First-principles data

| compound | symmetry | system | method | theoretical bandgap energy [eV] |
|---|---|---|---|---|
| cesium indium bismuth iodide Cs₂InBiI₆ | Fm-3m, #225 | -3% biaxial strain parallel to (111) | HSE06 | 1.03 |
| Bi₂N₂O₂Si | P-3m1, #164 | in the unit cell of Bi₂CN₂O₂ | HSEsol | 1.15 |